Sc7Ge2Te2 [Imm2] by r²SCAN -> electrons per atom (filled shells, Sc 3d) 1.9, band centre from the Fermi level (filled shells, Sc 3d) -1.54 eV, electrons per atom (filled shells, Ge 4s) 1.4, band centre from the Fermi level (filled shells, Ge 4s) -8.83 eV, electrons per atom (filled shells, Ge 4p) 3.5, band centre from the Fermi level (filled shells, Ge 4p) -2.52 eV
Pd5Pt2Ga3 [C2/m] by r²SCAN -> electrons per atom (filled shells, Pd 4d) 9.3, band centre from the Fermi level (filled shells, Pd 4d) -3.03 eV, electrons per atom (filled shells, Pt 5d) 9.0, band centre from the Fermi level (filled shells, Pt 5d) -3.22 eV, electrons per atom (filled shells, Ga 4s) 1.2, band centre from the Fermi level (filled shells, Ga 4s) -7.12 eV
Sr2PdAu3Ga4 [#115] by r²SCAN -> electrons per atom (filled shells, Ga 4p) 2.4, band centre from the Fermi level (filled shells, Ga 4p) -2.96 eV
C13H14FNO6 [#2] by r2SCAN+rVV10 -> electrons per atom (filled shells, C 2p) 2.7, band centre from the valence band top (filled shells, C 2p) -4.54 eV, electrons per atom (filled shells, H 1s) 0.7, band centre from the valence band top (filled shells, H 1s) -4.62 eV, electrons per atom (filled shells, O 2p) 4.4, band centre from the valence band top (filled shells, O 2p) -3.49 eV
TiWTc [#63] by r²SCAN -> electrons per atom (filled shells, Ti 3d) 2.8, band centre from the Fermi level (filled shells, Ti 3d) -1.98 eV, electrons per atom (filled shells, W 5d) 5.0, band centre from the Fermi level (filled shells, W 5d) -2.80 eV, electrons per atom (filled shells, Tc 4d) 6.2, band centre from the Fermi level (filled shells, Tc 4d) -2.36 eV
Ba6AsP2 [C2/m] by r2SCAN+rVV10 -> electrons per atom (filled shells, P 3p) 5.0, band centre from the Fermi level (filled shells, P 3p) -1.74 eV
Ba12Pt5In [C2/m] by r2SCAN+rVV10 -> electrons per atom (filled shells, In 5p) 3.1, band centre from the Fermi level (filled shells, In 5p) -0.79 eV
Rb2LiBS3 [#5] by r2SCAN+rVV10 -> electrons per atom (filled shells, Rb 4p) 6.0, band centre from the valence band top (filled shells, Rb 4p) -10.35 eV, electrons per atom (filled shells, B 2p) 2.3, electrons per atom (filled shells, S 3p) 4.9, band centre from the valence band top (filled shells, S 3p) -1.75 eV